Ta<sub>5</sub>Ge<sub>3</sub> in I4/mcm (600 K) was studied in r²SCAN (remark: metallic, and in good metals electrons carry most of the heat; by r2SCAN, their part is 22 W/(m K) at 300 K; the lattice part leaves out scattering by electrons, so may be too high), where its lattice thermal conductivity along the a axis equals 3.6 W/m-K, its b-direction phonon thermal conductivity k<sub>ph</sub> equals 3.6 W/m-K and its lattice thermal conductivity κ<sub>l</sub> in the c direction equals 3.4 W/m-K.
Within r²SCAN, LaCu in Pnma is found to have a superconducting gap Δ of 0.056 meV, a London magnetic penetration depth of 97 nm, a superconducting coherence length of 830 nm, a Sommerfeld constant γ including the electron-phonon factor (1 + λ) of 3.7 mJ/(K² mol of formula units), a N_↑(E<sub>F</sub>) + N_↓(E<sub>F</sub>) of 0.54 per eV per atom and an intraband plasma frequency Ω<sub>p</sub> of 2.4 eV.
Within r2SCAN+SOC, electrons in GaAlP2S8 in P222 is found to have a S (900 K, doping 1e+18 cm⁻³) of -806 μV K⁻¹, a S (900 K, doping 1e+19 cm⁻³) of -608 μV K⁻¹, a S (900 K, doping 1e+20 cm⁻³) of -410 μV K⁻¹ and a S (900 K, doping 1e+21 cm⁻³) of -215 μV K⁻¹.
SrBi<sub>2</sub>O(BO<sub>3</sub>)<sub>2</sub> in P6<sub>3</sub>/m was studied in r2SCAN and r2SCAN+rVV10, where its static dielectric constant equals 23.8.